DFT results

## monoclinic (P21/c) Hf0.5Zr0.5O2 with Sc on 6.25% of the cation sites and W on 3.12% of the cation sites, stress-free, one quasi-random Zr15Hf14Sc2WO64 cell
r2SCAN+rVV10 results
mean Bader charge on W atoms: 3.13 e